First-principles data

When the reaction 5 TiCpCl3(g) + 27 SiHCl3(g) → Ti5Si3(s) + 24 SiCl4(g) + 5 CpH(g) + 11 H2(g) is calculated with CCSD(T) with measured sublimation enthalpies and rev-vdW-DF2's formation energy of the solid, the reaction enthalpy at 298 K is 5.18 eV.